DFT results

Calculations on a surface Zr atom (bonded to 6 O; 1.3 Å below the adsorbate-free surface's top heavy atom) beside the adsorbed product of the step O-H* + (O)2Zr(C5H5)(NMe2)* → (O)3Zr(C5H5)* + HNMe2 (earlier: ZrCp(NMe2)3 binds at O-H and loses NMe2 as HNMe2, then the grafted group loses NMe2 as HNMe2 to another O-H) on hydroxylated monoclinic ZrO2(-111), with 4.5 bridging OH per nm² (coverage 0.75 per nm²) with PBEsol ΔSCF on r2SCAN+rVV10 geometries (remark: its lab check passed, but had no case like this; the product may have lower forms; less sure for a transition metal in a compound) yield a XPS chemical shift of Zr 3d5/2 from the substrate component of -0.06 eV.